Cs₂PbCl₂Br₂ (No. 139) by HISS → calculated band gap 3.61 eV
PdNi₅ (No. 189), aluminum on the nickel site (next to 9 Ni and 3 Pd), 1/30 substitution by DFT-r2SCAN → lattice parameter a 4.362 Å, cell parameter along the c axis 4.157 Å, average distance from the dopant site to its 12 nearest neighbors 2.528 Å, relative change in mean atomic volume 0.349 %
Zr2NbTe6 (C2/m), sheet, 2 layers by r²SCAN+D3(BJ) → energy of cleavage 0.39 J/m²
CaZrIr₂Al (No. 119), (100) slab, slab thickness = 4.2 Å by DFT-r2SCAN → average nearest-neighbor distance ⟨dNN⟩ 2.537 Å, slab thickness d between the centres of the outermost atoms 2.595 Å, minimum interatomic distance 2.419 Å